Simulation summary

Compound  Symmetry  Case  Method  Remark  Result  expt.
Nb₆AsP₅  Imm2  -  PBE  -  mean density of states in a window of roughly ±0.4 eV centred on EF 0.268 states/eV per atom  -
Ni2GeSi  Pmc21  -  r2SCAN  -  mean density of states in a window of roughly ±0.2 eV centred on EF 0.263 states/eV per atom  -
ScTlS₂(112̄0) surface  P6₃/mmc  3.7 Å thin film  LDA  doubtful: it includes the strain energy of another functional's geometry  surface energy 0.57 J m-2  -
Ga₃AlP₂As₂  R3m  -  PBEsol  -  V/N 21.4 A^3/atom  -
YbBiSb  Amm2  Pb substituting for Sb (next to 4 Bi, 2 Sb and 6 Yb), 1 in 12  PBEsol  doubtful: it includes the strain energy of another functional's geometry  energy of substitution 0.44 eV  -
RbWN₂F  P4/mmm  C at the N position, dopant: C, 25%  r2SCAN  -  mean density of states in a window of roughly ±0.4 eV centred on EF 0.294 states/eV per atom  -
Ga₂SeS(110) surface  Pmn2₁  10.4 Å thin film  PBEsol  -  E_vac − E_CBM 4.30 eV  -
InAlN2  P3m1  (11-20) surface, 9.9 Å film  PBE+D3  -  calculated minimum direct energy gap 1.141 eV  Al0.5In0.5N (alloy, wurtzite, P63mc): optical gap = 2.56 eV (film, sputtered on sapphire, degenerate n-type 10^20-10^21 cm-3, Burstein-Moss shifted)